[HSE06 on r²SCAN geometries] In2O3 in the amorphous state, O atom (bonded to 3 In; to 4 In without the defect; 3.91 Å from the defect) at an O vacancy (charge +2; the missing O was bonded to 4 In; nearest metals In at 2.2 Å, In at 2.4 Å, In at 2.4 Å, In at 2.7 Å and In at 4.0 Å) (remark: such values missed their lab check; a learned potential made the glass): ¹⁷O quadrupole coupling C_Q (eQV_zz/h) = 4.32 MHz
[transition-state theory on optB88-vdW//r²SCAN+rVV10] clean Mo(110) surface, reaction Mo(PhEt)2 → C16H19Mo* + H* (by C-H scission; Mo(PhEt)2 = bis(ethylbenzene)molybdenum), cell footprint 1.12 nm², gas pressure set to 10 Pa (remark: r2SCAN+rVV10 missed its lab check on sticking probabilities; a lower path may exist; a structure isn't fully relaxed; crowded by its periodic images): log10 of the reactive sticking coefficient at 250 °C = 0.0
[r²SCAN] InGaZnO4 in the amorphous state, In atom (bonded to 5 O; 3.24 Å from the defect) at interstitial H (charge +1; as a hydroxyl; nearest metals Ga at 2.4 Å, Zn at 2.5 Å, Zn at 2.7 Å, Zn at 2.8 Å and Ga at 3.0 Å) (remark: such values missed their lab check, which had only other elements; a learned potential made the glass): nuclear quadrupole interaction constant C_Q(¹¹⁵In) = 343 MHz, EFG asymmetry parameter η = 0.35
[LAK] CaCo2Si2 in I4/mmm (remark: not checked against measurements): (ρ₀λ)_a, constant mean free path = 19.1 ×10⁻¹⁶ Ω m², c-axis ρ₀λ figure of merit in the constant-mean-free-path approximation = 12.7 ×10⁻¹⁶ Ω m², orientation-averaged ρ₀λ figure of merit in the constant-mean-free-path approximation = 16.3 ×10⁻¹⁶ Ω m²
[r²SCAN on r²SCAN+rVV10 geometries] Ru(0001)-p(2×2)-O (θ = 1/4, hcp sites), N atom (bonded to H and 2 C) of intact adsorbed imidazole, adsorbed at an areal density of 0.99/nm² (remark: the hole is probably overscreened in this small cell): final-state Bader charge of N, including the core-hole charge = -1.26 e, core-hole-induced increase in the adsorbate's Bader electron count (overestimates CT) = 0.60
[RPBE on r²SCAN geometries] AlNi in Pm-3m, glide on (110) with slip vector 1/2[1-11], normal strain of −3% across the plane (negative = compressive), σ⊥ held at the resulting value and its work included (remark: not checked against measurements): γ_usf with in-plane atomic positions held fixed and relaxation along the plane normal = 955 mJ/m², generalised stacking fault energy at complete slip, with relaxation restricted to the normal direction = 830 mJ/m²
[r²SCAN on r²SCAN+rVV10 geometries] porous organosilicate glass (SiCOH) with two methyl groups to three Si (modelled as Si27C18O45H54), one NH3 molecule, at one cell's lowest site, centred 2.71 Å from the nearest atom of the undisturbed glass, closest contact H to H 2.30 Å (remark: not checked against measurements; the glass is a bond-switching model): solution energy E_sol (gas-phase reference, negative = bound) = -0.26 eV
[PBE0-D3(BJ)] gaseous Zr(NEtMe)4: dipole moment of the molecule, μ = 0.12 D, ε_HOMO = -5.66 eV, calculated HOMO-LUMO energy gap = 5.41 eV, zero-point energy (ZPE) = 1151.9 kJ/mol, molar entropy under standard conditions of pressure, 298 K = 717 J/(mol K), wavenumber of the strongest IR-active mode in the harmonic approximation = 2959 1/cm